DFT results

When Ag₂Zn₂TeO₆ (C2/m, no. 12) is calculated with r2SCAN + SOC (remark: The undoped crystal's own electrons and holes change the coefficient by 10 μV/K or more up to 10¹⁸ per cm³ at 900 K, and the second set's often at heavier doping and lower temperature too. Those values hang on the gap, and on giving electrons and holes the same relaxation time. r2SCAN usually makes a gap too narrow. HSE06 gives these bands a gap of 2.12 eV), the thermoelectric power of the undoped crystal at 600 K with density-of-states scattering is -929 μV K⁻¹ and the thermoelectric power of the undoped crystal at 900 K with density-of-states scattering is -633 μV K⁻¹. When AgSnSbS₄ (Imma, no. 74) is calculated with HSE06 + SOC, the thermoelectric power of the undoped crystal at 300 K with density-of-states scattering is -708 μV K⁻¹, the thermoelectric power of the undoped crystal at 600 K with density-of-states scattering is -355 μV K⁻¹ and the thermoelectric power of the undoped crystal at 900 K with density-of-states scattering is -238 μV K⁻¹.